Simulation summary

We ran r2SCAN+rVV10 on GaAl11O17 (P63/mmc) and found that its atomic volume is 11 Å³/atom.

We ran HSE06 on AlAs4CuGe2 (I-4) and found that its atomic volume is 22 Å³/atom.

We ran r2SCAN+rVV10 on HNaO2Zr (P4mm) and found that its atomic volume is 13 Å³/atom.

We ran r2SCAN on HfSb2Y2Zr (P-4m2) and found that its atomic volume is 25 Å³/atom.